We ran r²SCAN on CdNaS3Sb (C2/c) and found that its magnitude of CQ(Sb) is 329 MHz and its highest Sb NQR frequency is 96.8 MHz.
When TiV3S8 (P63mc) is calculated with r²SCAN, the magnitude of CQ(V) is 3.38 MHz and the highest V NQR frequency is 0.723 MHz.